DFT results

When the gas-phase reaction Ti(OEt)4 → Ti(OH)(OEt)3 + C2H4 is calculated with PBE0-D3(BJ), the imaginary frequency of the transition state (absolute value) is 1829 1/cm, the C-H distance of the breaking bond at the TS is 1.327 Å, the O-C distance of the breaking bond at the TS is 1.993 Å and the d_TS(O-H), forming bond is 1.344 Å.

When the gas-phase reaction Ti(NMe2)3(NEt2) → TiH(NMe2)3 + EtN=CHMe is calculated with PBE0-D3(BJ), the imaginary frequency of the transition state (absolute value) is 109 1/cm, the C-H distance of the breaking bond at the TS is 2.138 Å, the Ti-N distance of the breaking bond at the TS is 2.492 Å and the d_TS(Ti-H), forming bond is 1.784 Å.

We ran PBE0-D3(BJ) on the gas-phase reaction PdCp(allyl) + NH3 → PdCp(NH2) + propene and found that its imaginary frequency of the transition state (absolute value) is 1194 1/cm, its N-H distance of the breaking bond at the TS is 1.410 Å, its Pd-C distance of the breaking bond at the TS is 3.319 Å, its d_TS(C-H), forming bond is 1.296 Å and its d_TS(Pd-N), forming bond is 2.030 Å.

When the gas-phase reaction Zr(OtBu)4 → Zr(OH)(OtBu)3 + Me2C=CH2 is calculated with PBE0-D3(BJ), the imaginary frequency of the transition state (absolute value) is 1396 1/cm, the C-H distance of the breaking bond at the TS is 1.233 Å, the O-C distance of the breaking bond at the TS is 2.210 Å and the d_TS(O-H), forming bond is 1.460 Å.

When the gas-phase reaction Al(EtCp) → AlH + cyclo[C(CHCH3)CHCHCHCH] is calculated with PBE0-D3(BJ), the magnitude of the imaginary frequency at the transition state is 104 1/cm, the length of the breaking C-H bond in the transition state is 2.688 Å, the length of the breaking Al-C bond in the transition state is 2.15 Å and the d_TS(Al-H), forming bond is 1.606 Å.

When the gas-phase reaction CoCp(cod) + H2 → CoH(cod) + CpH (cod: 1,5-cyclooctadiene) is calculated with PBE0-D3(BJ), the imaginary frequency of the transition state (absolute value) is 908 1/cm, the R(H-H) at the transition state, bond breaking is 1.323 Å, the Co-C distance of the breaking bond at the TS is 2.150 Å, the d_TS(C-H), forming bond is 1.399 Å and the d_TS(Co-H), forming bond is 1.525 Å.

We ran PBE0-D3(BJ) on the gas-phase reaction Mg(OEt)2 → Mg(OH)(OEt) + C2H4 and found that its imaginary frequency of the transition state (absolute value) is 1295 1/cm, its C-H distance of the breaking bond at the TS is 1.627 Å, its O-C distance of the breaking bond at the TS is 1.599 Å and its d_TS(O-H), forming bond is 1.103 Å.

When the gas-phase reaction Hf(OiPr)4 → Hf(OH)(OiPr)3 + propene is calculated with PBE0-D3(BJ), the imaginary frequency of the transition state (absolute value) is 1827 1/cm, the C-H distance of the breaking bond at the TS is 1.315 Å, the O-C distance of the breaking bond at the TS is 2.010 Å and the d_TS(O-H), forming bond is 1.339 Å.

When the gas-phase reaction TiCp2Cl2 + H2O → TiCp2Cl(OH) + HCl is calculated with PBE0-D3(BJ), the imaginary frequency of the transition state (absolute value) is 121 1/cm, the O-H distance of the breaking bond at the TS is 1.043 Å, the Ti-Cl distance of the breaking bond at the TS is 3.117 Å, the d_TS(Cl-H), forming bond is 1.742 Å and the d_TS(Ti-O), forming bond is 2.199 Å.

We ran PBE0-D3(BJ) on the gas-phase reaction Al(NMe2)3 + NH3 → Al(NH2)(NMe2)2 + HNMe2 and found that its imaginary frequency of the transition state (absolute value) is 1303 1/cm, its N-H distance of the breaking bond at the TS is 1.271 Å, its Al-N distance of the breaking bond at the TS is 1.943 Å, its d_TS(N-H), forming bond is 1.366 Å and its d_TS(Al-N), forming bond is 1.948 Å.

When the gas-phase reaction Sr(OiPr)2 → Sr(OH)(OiPr) + propene is calculated with PBE0-D3(BJ), the imaginary frequency of the transition state (absolute value) is 462 1/cm, the C-H distance of the breaking bond at the TS is 1.719 Å, the O-C distance of the breaking bond at the TS is 1.552 Å and the d_TS(O-H), forming bond is 1.053 Å.

When the gas-phase reaction ZnI2 + H2O → ZnI(OH) + HI is calculated with ωB97M-V, the imaginary frequency of the transition state (absolute value) is 371 1/cm, the O-H distance of the breaking bond at the TS is 1.607 Å, the Zn-I distance of the breaking bond at the TS is 2.955 Å, the d_TS(I-H), forming bond is 1.690 Å and the d_TS(Zn-O), forming bond is 1.825 Å.

We ran PBE0-D3(BJ) on the gas-phase reaction SbH2(NEtMe) → SbH + HNEtMe and found that its imaginary frequency of the transition state (absolute value) is 1449 1/cm, its Sb-H distance of the breaking bond at the TS is 1.801 Å, its Sb-N distance of the breaking bond at the TS is 2.197 Å and its d_TS(N-H), forming bond is 1.510 Å.

When the gas-phase reaction Te(OMe)2 + NH3 → Te(NH2)(OMe) + MeOH is calculated with PBE0-D3(BJ), the imaginary frequency of the transition state (absolute value) is 248 1/cm, the N-H distance of the breaking bond at the TS is 1.485 Å, the Te-O distance of the breaking bond at the TS is 2.234 Å, the d_TS(O-H), forming bond is 1.060 Å and the d_TS(Te-N), forming bond is 2.214 Å.

When the gas-phase reaction SnEt4 → SnHEt3 + C2H4 is calculated with PBE0-D3(BJ), the imaginary frequency of the transition state (absolute value) is 1027 1/cm, the C-H distance of the breaking bond at the TS is 1.408 Å, the Sn-C distance of the breaking bond at the TS is 2.573 Å and the d_TS(Sn-H), forming bond is 1.910 Å.

When the gas-phase reaction Hf(NMe2)4 + NH3 → Hf(NH2)(NMe2)3 + HNMe2 is calculated with PBE0-D3(BJ), the imaginary frequency of the transition state (absolute value) is 1221 1/cm, the N-H distance of the breaking bond at the TS is 1.278 Å, the Hf-N distance of the breaking bond at the TS is 2.270 Å, the d_TS(N-H), forming bond is 1.311 Å and the d_TS(Hf-N), forming bond is 2.307 Å.

When the gas-phase reaction AlH2(OEt) → AlH3 + MeCHO is calculated with PBE0-D3(BJ), the imaginary frequency of the transition state (absolute value) is 234 1/cm, the C-H distance of the breaking bond at the TS is 2.196 Å, the Al-O distance of the breaking bond at the TS is 1.968 Å and the d_TS(Al-H), forming bond is 1.645 Å.

We ran PBE0-D3(BJ) on the gas-phase reaction SiH3N(CH3)2 → HN(CH3)2 + SiH2 and found that its magnitude of the imaginary frequency at the transition state is 1540 1/cm, its length of the breaking Si-N bond in the transition state is 1.879 Å, its length of the breaking Si-H bond in the transition state is 1.606 Å and its d_TS(N-H), forming bond is 1.404 Å.

We ran PBE0-D3(BJ) on the gas-phase reaction Sc(NHMe)3 → ScH(NHMe)2 + HN=CH2 and found that its imaginary frequency of the transition state (absolute value) is 261 1/cm, its C-H distance of the breaking bond at the TS is 2.370 Å, its Sc-N distance of the breaking bond at the TS is 2.254 Å and its d_TS(Sc-H), forming bond is 1.920 Å.

We ran PBE0-D3(BJ) on the gas-phase reaction AlH2(MeCp) → AlH3 + cyclo[C(CH2)CHCHCHCH] (remark: a bond opens before this saddle, over an unknown barrier) and found that its magnitude of the imaginary frequency at the transition state is 526 1/cm, its length of the breaking C-H bond in the transition state is 1.877 Å, its length of the breaking Al-C bond in the transition state is 2.877 Å and its d_TS(Al-H), forming bond is 1.648 Å.

We ran PBE0-D3(BJ) on the gas-phase reaction Hf(tBu)(OMe)3 → HfH(OMe)3 + Me2C=CH2 and found that its imaginary frequency of the transition state (absolute value) is 488 1/cm, its C-H distance of the breaking bond at the TS is 1.670 Å, its Hf-C distance of the breaking bond at the TS is 2.529 Å and its d_TS(Hf-H), forming bond is 1.900 Å.

We ran PBE0-D3(BJ) on the gas-phase reaction SiCl4 + H2S → SiCl3(SH) + HCl and found that its imaginary frequency of the transition state (absolute value) is 488 1/cm, its S-H distance of the breaking bond at the TS is 1.485 Å, its Si-Cl distance of the breaking bond at the TS is 2.487 Å, its d_TS(Cl-H), forming bond is 1.722 Å and its d_TS(Si-S), forming bond is 2.290 Å.

We ran PBE0-D3(BJ) on the gas-phase reaction AsH2(OiPr) → AsH3 + Me2CO and found that its imaginary frequency of the transition state (absolute value) is 1092 1/cm, its C-H distance of the breaking bond at the TS is 1.320 Å, its As-O distance of the breaking bond at the TS is 2.137 Å and its d_TS(As-H), forming bond is 1.730 Å.

We ran PBE0-D3(BJ) on the gas-phase reaction MoF5 + NH3 → MoF4(NH2) + HF and found that its imaginary frequency of the transition state (absolute value) is 141 1/cm, its N-H distance of the breaking bond at the TS is 1.513 Å, its Mo-F distance of the breaking bond at the TS is 2.338 Å, its d_TS(F-H), forming bond is 1.006 Å and its d_TS(Mo-N), forming bond is 1.992 Å.